DFT results

rev-vdW-DF2//r2SCAN+rVV10 predicts that the reaction Ru(EtCp)2 → Ru(EtCp)* + EtCp* (Ru(EtCp)2 = bis(ethylcyclopentadienyl)ruthenium) at a full inhibitor layer of 1-hexene (bound by BuCHCH2 → C6H11* + ½ H2; 2.7 per nm²), less one molecule per cell, on bare Cu(111) (1.48 nm² cell) (remark: not checked against measurements; from a constrained structure, not a true saddle; the inhibitors move aside, over an unknown barrier) has a transition-state level, with the zero of energy at the separated reactants of 1.06 eV and an activation barrier from the adsorbed state of 2.10 eV.
transition-state theory on optB88-vdW//r2SCAN+rVV10 predicts that tetrakis(dimethylamido)hafnium adsorbed on a full inhibitor layer of butanethiol (bound by BuSH → C4H9S* + ½ H2; 5.3 per nm²), less one molecule per cell, on W(110), with half a layer of O in threefold hollows (2×1) (1.70 nm² cell, gas at 10 Pa) (remark: not checked against measurements; the reference layer relaxed to a lower form; with estimated vibrations) has a log10(equilibrium coverage) of the molecularly adsorbed species at 250 °C, as a fraction of sites and with reactions neglected of -8.0.
transition-state theory on optB88-vdW//r2SCAN+rVV10 predicts that the reaction Ge-H* + SiCl4 → Ge-SiCl3* + HCl on 2×1 reconstruction of the Si₀.₅Ge₀.₅ (100) surface terminated with one hydrogen per dimerized atom (1.22 nm² surface unit cell, gas-phase pressure of 10 Pa) (remark: r2SCAN+rVV10 missed its lab check on sticking probabilities; one random arrangement of the alloy; other bonds change too; with estimated vibrations) has a log k (base 10, k in s⁻¹) for the surface reaction from the adsorbed state at 250 °C of -3.5.
transition-state theory on HSE06-D3(BJ)//r2SCAN+rVV10 gives the reaction O-H* + Ru(tmm)(CO)3 → O-Ru(CO)3(tmm·H)* (Ru(tmm)(CO)3 = tricarbonyl(trimethylenemethane)ruthenium) at a full inhibitor layer of butanethiol (bound by BuSH + OH* → C4H9S* + H2O; 5.7 per nm²), less one molecule per cell, on wurtzite CoO(0001) with 5.7 bridging OH per nm² (a model of native cobalt oxide) (1.40 nm² surface unit cell, gas-phase pressure of 10 Pa) (remark: not checked against measurements; a higher saddle may lie on the way; from a constrained structure, not a true saddle; with estimated vibrations) an Arrhenius Ea of the reaction from the adsorbed state at 250 °C of 3.25 eV, a log k (base 10, k in s⁻¹) for the surface reaction from the adsorbed state at 250 °C of -18.4 and a base-10 logarithm of the reactive sticking coefficient, 250 °C of -32.6.